First-principles data

- (0001) face of beta-Si<sub>3</sub>N<sub>4</sub> bearing 6.0 NH<sub>2</sub> and 6.0 NH species per square nanometre, surface N atom (bonded to 2 H and Si, and to Hf of the adsorbate; donating 2 H bonds to N; level with the adsorbate-free surface's top heavy atom; one of 2 alike) beside the adsorbed product of the step Hf-N-H* + AlMe3 → Hf-N-AlMe2* + CH4 (earlier: HfCl4 binds at N-H and loses Cl as HCl, then NH3 replaces the grafted group's Cl with NH2, releasing HCl (three times)), θ = 0.67 nm⁻²: HSE06 ΔSCF on r2SCAN+rVV10 geometries (remark: its lab check passed, but had no case like this; the product may have lower forms) N 1s BE (vs. E<sub>vac</sub> of the adsorbate-free surface, one-point calibration to experiment) 401.92 eV, N 1s CLS relative to the substrate component 1.48 eV
- gas-phase reaction Rh(dmap)3 + H2 → RhH(dmap)2 + Hdmap, dmap: 1-dimethylamino-2-propoxo: ωB97M-V//PBE0-D3(BJ) (remark: not checked against measurements; oxidative addition wasn't searched) enthalpy of activation at 298 K (one step, relative to separated reactants) 77.2 kJ/mol, Δ‡G (one step, 298 K, 1 bar, from separated reactants) 105 kJ/mol, Δ‡G (one step, 500 K, 1 bar, from separated reactants) 128 kJ/mol, Δ‡G (one step, 700 K, 1 bar, from separated reactants) 152 kJ/mol